According to HSE06, silicon-site chromium in zinc-blende Si$_{0.5}$Ge$_{0.5}$ (an ordered alloy, charge -1, spin 3/2, about C3v symmetry, nucleus: Ge with 3 Si at 2.37 to 2.40 Å and 1 Cr at 2.46 Å, 2.46 Å from the atom with the most spin, mean of 3 alike) (remark: may be spin-contaminated) has a Voronoi spin population of the atom of -0.137 electrons, a l = 0 projected spin population in the atom's PAW sphere of -0.027 electrons, a PAW-sphere p spin population of the atom of -0.098 electrons and a d-orbital spin population in the atom's PAW sphere of 0.012 electrons.

At the HSE06 level, aluminum-site zirconium complexed with nitrogen-site carbon in AlN (charge -1, spin 1/2, about Cs symmetry, nucleus: C with 3 Al at 1.89 to 1.91 Å and 1 Zr at 2.14 Å, part of the defect, 2.14 Å from the atom with the most spin) shows a Voronoi spin population of the atom of 0.025 electrons and a l = 0 projected spin population in the atom's PAW sphere of -0.001 electrons.

According to HSE06, Be on C's site in 4H-SiC (P63mc) (4H polytype, charge +1, spin 3/2, on the quasi-cubic site of C, about C3v symmetry, nucleus: Si with 4 C at 1.87 to 1.90 Å, 4.76 Å from the atom with the most spin, mean of 3 alike) (remark: this charge is never the stable one) has a Voronoi spin population of the atom of 0.016 electrons, a l = 0 projected spin population in the atom's PAW sphere of 0.002 electrons, a PAW-sphere p spin population of the atom of 0.008 electrons and a d-orbital spin population in the atom's PAW sphere of 0.002 electrons.

At the DD-PBE0 on HSE06 geometries level, a nitrogen interstitial complexed with hafnium-site tin in baddeleyite-type HfO$_2$ (charge 0, spin 1/2, about C1 symmetry, nucleus: Hf with 6 O at 2.03 to 2.23 Å and 1 N at 2.41 Å, 2.41 Å from the atom with the most spin) shows a Voronoi spin population of the atom of 0.026 electrons.

According to HSE06, Cl on O's site next to Y on Al's site in alpha-Al2O3 (R-3c) (charge 0, spin 1/2, about C1 symmetry, nucleus: Al with 6 O at 1.83 to 2.02 Å, 2.89 Å from the atom with the most spin) (remark: this charge is never the stable one) has a Voronoi spin population of the atom of 0.008 electrons, a l = 0 projected spin population in the atom's PAW sphere of 0.002 electrons and a d-orbital spin population in the atom's PAW sphere of 0.003 electrons.

At the DD-PBE0 on HSE06 geometries level, Hf on La's site next to a vacancy of La in hexagonal La2O3 (P-3m1) (charge -1, spin 1/2, about C1 symmetry, nucleus: La with 8 O at 2.38 to 2.89 Å, 2.79 Å from the atom with the most spin) (remark: this charge is never the stable one; not fully relaxed) shows a Voronoi spin population of the atom of -0.009 electrons.

According to HSE06, bismuth on a lattice site complexed with gold on a lattice site in Si (charge -1, spin 1/2, about C1 symmetry, nucleus: Si with 4 Si at 2.36 to 2.37 Å, 3.81 Å from the atom with the most spin, mean of 2 alike) has a Voronoi spin population of the atom of 0.032 electrons, a l = 0 projected spin population in the atom's PAW sphere of 0.003 electrons, a PAW-sphere p spin population of the atom of 0.011 electrons and a d-orbital spin population in the atom's PAW sphere of 0.001 electrons.

According to PBEsol on HSE06 geometries, Mg on Ti's site next to a vacancy of O in rutile TiO2 (P42/mnm) (charge -1, spin 1/2, about C1 symmetry, nucleus: Ti with 6 O at 1.92 to 2.00 Å, 3.58 Å from the atom with the most spin, mean of 2 alike) has a Voronoi spin population of the atom of 0.031 electrons.